Calculations on BaSrV<sub>4</sub>Mo<sub>2</sub>O<sub>16</sub> in C2/m with HSE06 (remark: doubtful: it includes the strain energy of another functional's geometry) yield a ΔE<sub>mix</sub> vs. P-3m1 BaV<sub>2</sub>MoO<sub>8</sub> and P-3m1 SrV<sub>2</sub>MoO<sub>8</sub> of 1.475 meV/atom.